DFT results

orthorhombic Fe$_2$PtCo (Pmmm, No. 47) was studied in PBEsol, where its theoretical VBM–CBM gap equals 0.00 eV.
a trigonal CaMg$_2$Bi$_2$(0001) slab (P$\bar{3}$m1, No. 164) (15.2 Å thick film) was studied in HSE06@PBE, where its theoretical VBM–CBM gap equals 1.24 eV.